{"formula": "c-Si", "case": "Y_i center, charge +1, spin 1, about C3v symmetry, nucleus: Si with 4 Si at 2.31 to 2.35 Å, 4.87 Å from the atom with the most spin, mean of 3 alike", "xc": "HSE", "remark": "the ground state is unsure", "net spin on the atom (in its Voronoi cell) [electrons]": 0.006, "net s spin on the atom (in its PAW sphere) [electrons]": 0.002, "net p spin on the atom (in its PAW sphere) [electrons]": -0.002, "net d spin on the atom (in its PAW sphere) [electrons]": 0.001}
{"formula": "monoclinic HfO2", "case": "Au_Hf center, net spin 1 μB at charge -4 and 0 μB at charge -5", "xc": "HISS", "remark": "it has rearranged away from the named sites; one charge is never the lowest (negative U); an unsure charge correction; the host also self-traps holes; such values missed their lab check", "vertical emission energy if radiative (hole capture at charge -5) [eV]": 3.68, "vertical photoionization energy (hole release from charge -4) [eV]": 6.47}
{"formula": "amorphous InGaZnO4 quenched at 3 K/ps", "case": "O atom (bonded to 2 In and 1 Ga; to 2 In, 1 Ga and 1 Zn without the defect; 3.00 Å from the defect) at interstitial H (charge -1; as a hydroxyl; nearest metals Ga at 2.6 Å, Ga at 2.6 Å, Zn at 3.1 Å, Zn at 3.1 Å and Zn at 3.2 Å)", "xc": "LAK on r2SCAN geometries", "remark": "such values missed their lab check; a learned potential made the glass; metals trap two of the electrons, and in HSE06 such forms are almost never as stable as charge +1; includes a lasting rearrangement of the glass", "quadrupole coupling C_Q of ¹⁷O [MHz]": 5.03}
{"formula": "bare (100) face of TiN", "case": "reaction MoO2Cl2 → MoO2Cl* + Cl* at a full inhibitor layer of diethyl sulfide (bound by Et2S → C2H5S* + C2H5*; 2.2 per nm²), less one molecule per cell,, 1.78 nm² cell, gas at 10 Pa", "xc": "transition-state theory on r2SCAN+rVV10", "remark": "not checked against measurements; from a constrained structure, not a true saddle; the product can fall back, so it assumes a further step that takes 1 s; with estimated vibrations", "log10 of the net rate per site in s⁻¹, ignoring competing reactions (250 °C)": -5.4, "log10 of the net rate per site in s⁻¹, ignoring competing reactions (400 °C)": -4.0, "log10 of the net rate per site in s⁻¹, ignoring competing reactions (550 °C)": -3.0}
{"formula": "ordinary Ga–O bond in the vicinity of the interface of amorphous HfO2 on amorphous InGa3Zn2O8", "case": "1.6 Å into the amorphous InGa3Zn2O8 from interface 2, total charge 0, reaction: among the atoms of Ga-O + H2, a step that breaks Ga-O, In-O, In-O, Hf-O, Hf-H and H-H and forms In-H, O-Hf and O-H", "xc": "r²SCAN", "remark": "one path at one site in one model; a more direct path may be much lower; not checked against measurements", "energy of the transition state relative to the neutral site alone and H2 in the gas [eV]": 2.03}
{"formula": "La–Al co-doped polar o-phase ZrO2 (Pca2_1) with La on 6.25% and Al on 6.25% of cation sites, compensated by vacancies on 3.12% of O sites", "case": "stress-free, one quasi-random Zr28La2Al2O62 cell", "xc": "r2SCAN+rVV10", "remark": "not checked against measurements; the polar phase is strongly distorted", "Hill bulk modulus [GPa]": 185, "Hill shear modulus [GPa]": 77}
{"formula": "4H-SiC", "case": "Be_Si center, 4H polytype, hexagonal (h) Si site, charge -2, no free-carrier scattering, 1e20 defects/cm³, averaged over directions", "xc": "HSE06 (partly with r2SCAN force constants) + T-matrix and Boltzmann transport", "remark": "the same calculation in r2SCAN missed its lab check on dopants that give free carriers; the change in the bonds probably reaches beyond the atoms calculated", "lattice thermal conductivity at 300 K (with only the defect's mass change) [W/(m K)]": 397}
{"formula": "amorphous Si-O-C network in which 9% of the atoms are C and none are H (model stoichiometry Si42C10O64)", "case": "one H2 molecule, at one cell's lowest site, centred 3 Å from the nearest atom of the undisturbed glass, closest contacts H to O 2.71 Å and H to O 2.94 Å", "xc": "PBE0-D3(BJ) on r2SCAN+rVV10 geometries", "remark": "not checked against measurements; the glass is a bond-switching model", "solution energy (from the free gas, negative if bound) [eV]": -0.15}
{"formula": "amorphous indium gallium zinc oxide with an atomic ratio of In:Ga:Zn = 1:1:4", "case": "O atom (bonded to 1 Ga and 3 Zn at 1.85 to 2.05 Å), defect-free, quenched sample 1", "xc": "r²SCAN", "remark": "such values missed their lab check; a learned potential made the glass", "quadrupole coupling C_Q of ¹⁷O [MHz]": -2.37, "field-gradient asymmetry η": 0.21}
{"formula": "zircon-type HfSiO4", "case": "Va_O–Va_Hf complex, charge -3, spin 1/2, about Cs symmetry, nucleus: Hf with 7 O at 1.97 to 2.28 Å, 3.11 Å from the atom with the most spin", "xc": "PBEsol on HSE06 geometries", "remark": "the isotropic part lacks core polarization", "isotropic ¹⁷⁷Hf hyperfine coupling a [MHz]": 10.1, "axial ¹⁷⁷Hf hyperfine coupling b (A∥ = a + 2b) [MHz]": 2.87}
{"formula": "amorphous indium gallium zinc oxide with an atomic ratio of In:Ga:Zn = 1:3:2", "case": "O atom (bonded to 3 Ga; 3.09 Å from the defect) at an O vacancy (charge +2; the missing O was bonded to 1 In, 1 Ga and 1 Zn; nearest metals In at 2.2 Å, Ga at 2.5 Å, Zn at 2.7 Å, Zn at 3.0 Å and Ga at 3.8 Å)", "xc": "r²SCAN", "remark": "such values missed their lab check; a learned potential made the glass; includes a lasting rearrangement of the glass", "quadrupole coupling C_Q of ¹⁷O [MHz]": 5.89, "field-gradient asymmetry η": 0.27}
{"formula": "the gas-phase dissociative ionization e⁻ + CH2FBr → CHFBr⁺ + H + 2 e⁻", "xc": "B2GP-PLYP-D3(BJ)//ωB97X-D3(BJ)", "remark": "this method's mean absolute error is over its lab check's limit", "thermochemical threshold energy at 0 K [eV]": 12.43}
{"formula": "α-AlF3 (01-12) surface with one additional AlF3 unit on it", "case": "added Al atom (originally bonded to 5 F) carrying 3 SCH3 (the surface has 3 F fewer), 1.92 nm² cell", "xc": "r2SCAN+rVV10", "Bader charge of the Al atom [e]": 2.45, "total Bader charge of the ligands [e]": -2.22, "outward displacement of the Al atom [Å]": 0.35, "length of the Al atom's shortest bond to the surface [Å]": 1.87, "number of the Al atom's remaining bonds to the surface": 2}
{"formula": "clean Ru(0001) surface", "case": "(ethylcyclopentadienyl)(pyrrolyl)ruthenium adsorbed on a full inhibitor layer of butanethiol (bound by BuSH → C4H9S* + ½ H2; 5.7 per nm²), less one molecule per cell,, 1.57 nm² cell", "xc": "transition-state theory on r2SCAN+rVV10", "remark": "not checked against measurements; with estimated vibrations", "Arrhenius activation energy of molecular desorption (250 °C) [eV]": 0.53, "log10 of the prefactor of molecular desorption in s⁻¹ (250 °C)": 18.0, "log10 of the rate constant of molecular desorption in s⁻¹ (150 °C)": 11.6, "log10 of the rate constant of molecular desorption in s⁻¹ (250 °C)": 12.8}
{"formula": "the asymmetric 48.6° grain boundary (2 -5 0)/(-14 -1 8) (Σ87) in fcc Cu", "xc": "GGA-PBEsol", "remark": "not checked against measurements", "grain boundary energy [J/m²]": 1.1}
{"formula": "Si30C10O55H30 model of organosilicate glass (SiCOH) with a methyl-to-silicon ratio of 1:3", "case": "reaction Si-O + NH3 → Si-NH2 + H-O of one molecule with one Si-O bond, at one 1.6 Å bond picked as typical, with the attacked Si bonded to 4 O, and the leaving O to 2 Si at an angle of 153° to the bond", "xc": "PBE0-D3(BJ) on r2SCAN+rVV10 geometries", "remark": "the same calculation in r2SCAN+rVV10 missed its lab check on reaction energies; the glass is a bond-switching model", "reaction energy (from the free gas and the empty glass, negative if favourable) [eV]": 1.01}